Calculated properties

Compound, Space group, System, Method, Remark, Result, lab value
huebnerite MnWO4, -, -, HSE06, -, max. atomic spin moment m_s 4.511 μB, ordered moment = 4.42 μB (for Mn)
Ti3Co4Al5, Pm, "neutral Al-on-Ti antisite (site 2 of 3), 24-atom cell", r2SCAN, -, electronic density of states near the Fermi level (within about 0.4 eV) 0.622 states/eV per atom, -
(11-20)-oriented trigonal ordered CdSe0.5Te0.5 surface, #156, 9.1 Å thick layer, PBE, -, computed bandgap 1.5 eV, -
half-Heusler TaRuSb, -, "neutral Ru antisite on the Sb site, 24-site supercell", r2SCAN, -, computed electronic gap between occupied and empty levels 0.000 eV, -
hexagonal MnBi intermetallic, #194, "Sb at the Bi position, 25% Sb-doped", PBEsol, doubtful, electronic density of states near the Fermi level (within about 0.4 eV) 0.759 states/eV per atom; spin polarization ratio near the Fermi energy -23.83 %, -
LaAgSb2, P4/nmm, "neutral Ag vacancy, 32-atom cell", r2SCAN, -, average outward displacement of the defect's nearest neighbors -0.029 angstrom; greatest distance moved by any host atom 0.087 angstrom, -
cubic NbAl12 intermetallic, #204, -, LDA, doubtful, electronic density of states near the Fermi level (within about 0.4 eV) 0.463 states/eV per atom, -
monoclinic ordered W0.5Mo0.5SSe, #6, -, r2SCAN+rVV10, doubtful, CBM effective mass 0.63 m_0, -
ordered Sc0.5In0.5N, -, "thin film exposing the (11-20) face, approx. thickness: 8 Å, orientation: {110} (parent cubic basis), substitution: P for outermost N", PBEsol, -, workfunction 3.9 eV, -
(0001)-oriented α-quartz GeO2 surface, #154, 7.6 Å thick layer, PBE+D3(BJ), -, ionization potential (IP) 8.2 eV, -
MoMn2Si, Fm-3m, "neutral Mn-on-Si antisite, 32-atom cell, from the pure elements", PBEsol, -, E_f 1.3 eV, -
Mo2TeS3, -, sheet, RPBE, -, harmonic average of the effective mass of holes over crystal directions 0.694 m_0, -